At the r²SCAN on HSE06 geometries level, Si on Hf's site in HfO2 (Pca21) (charge -1, spin 1/2, about C1 symmetry, nucleus: O with 1 Si at 1.71 Å and 2 Hf at 2.11 to 2.23 Å, 1.71 Å from the atom with the most spin) (remark: the electron may be partly the host's own; in a test radical the isotropic part was over 25% off the all-electron value) shows a ¹⁷O isotropic hyperfine coupling constant of -53.7 MHz and an electron–nuclear dipolar coupling constant T for ¹⁷O (A∥ = A_iso + 2T) of -7.49 MHz.
At the harmonic transition-state theory on r²SCAN+rVV10//rev-vdW-DF2 level, Al(N(CH3)2)_ads + H_ads → Al_ads + HN(CH3)2_ads on a NiAl(110) slab with a mixed Al/Ni top layer (remark: the same calculation in rev-vdW-DF2 missed its lab check on barriers; the saddle is only one stage's, and another may be higher; DFT didn't follow the whole path) shows a log₁₀(k1/s⁻¹), forward step, per site with θ = 1 for each adsorbed reactant, T = 200 °C of -3.8, a log₁₀(k1/s⁻¹), forward step, per site with θ = 1 for each adsorbed reactant, T = 300 °C of -0.9, a log₁₀(k1/s⁻¹), forward step, per site with θ = 1 for each adsorbed reactant, T = 400 °C of 1.0 and a log10(k_rev/s⁻¹) at 300 °C, per site at unit coverages of 8.9.